tetragonal Ca2BrClF2 in No. 99 (600 K) was studied in r2SCAN+rVV10, where its v_median of heat carriers along the axis of largest κ equals 2.0 km s⁻¹ and its median phonon lifetime (heat-carrying modes, κ_max direction) equals 1.5 ps.
orthorhombic Pt2GaCrO8 in No. 65 (600 K) was studied in r2SCAN meta-GGA, where its v_median of heat carriers along the axis of largest κ equals 3.2 km s⁻¹ and its median phonon lifetime (heat-carrying modes, κ_max direction) equals 7.7 ps.
BaCrP2O7 in P-1 (at 300 K) was studied in r2SCAN+U, where its median velocity of phonons carrying heat along the worst-conducting direction equals 1.5 km s⁻¹ and its median relaxation time τ of the heat carriers in the most thermally resistive direction equals 8.2 ps.
Within r2SCAN meta-GGA, orthorhombic LuCuO3 in No. 62 (600 K) is found to have a median velocity of phonons carrying heat along the worst-conducting direction of 1.9 km s⁻¹ and a median relaxation time τ of the heat carriers in the most thermally resistive direction of 6.3 ps.
tetragonal RbEu2Br5 in No. 140 (300 K) was studied in r2SCAN+rVV10, where its median velocity of phonons carrying heat along the worst-conducting direction equals 0.94 km s⁻¹ and its median relaxation time τ of the heat carriers in the most thermally resistive direction equals 8.9 ps.
Within r2SCAN+rVV10, rhombohedral SnP2Se3S3 in No. 146 (600 K) is found to have a median velocity of phonons carrying heat along the worst-conducting direction of 1.4 km s⁻¹ and a median relaxation time τ of the heat carriers in the most thermally resistive direction of 16 ps.
Within r2SCAN+rVV10, rhombohedral ZrS2 in No. 166 (300 K) is found to have a median velocity of phonons carrying heat along the worst-conducting direction of 2.0 km s⁻¹ and a median relaxation time τ of the heat carriers in the most thermally resistive direction of 33 ps.
Within r2SCAN meta-GGA, monoclinic Ga4SiO8 in No. 12 (300 K) is found to have a v_median of heat carriers along the axis of largest κ of 3.0 km s⁻¹ and a median phonon lifetime (heat-carrying modes, κ_max direction) of 6.3 ps.
Within r2SCAN+U, MnVO4 in Imma (at 600 K) is found to have a v_median of heat carriers along the axis of largest κ of 3.2 km s⁻¹ and a median phonon lifetime (heat-carrying modes, κ_max direction) of 1.8 ps.
Within r2SCAN meta-GGA, monoclinic K3Cr11S18 in No. 12 (600 K) is found to have a median velocity of phonons carrying heat along the worst-conducting direction of 1.9 km s⁻¹ and a median relaxation time τ of the heat carriers in the most thermally resistive direction of 7.8 ps.
Within r2SCAN meta-GGA, hexagonal FePt3O8 in No. 186 (300 K) is found to have a v_median of heat carriers along the axis of largest κ of 2.4 km s⁻¹ and a median phonon lifetime (heat-carrying modes, κ_max direction) of 33 ps.
Within r2SCAN+rVV10, monoclinic Sr2ZnBiP in No. 11 (600 K) is found to have a v_median of heat carriers along the axis of largest κ of 1.5 km s⁻¹ and a median phonon lifetime (heat-carrying modes, κ_max direction) of 6.4 ps.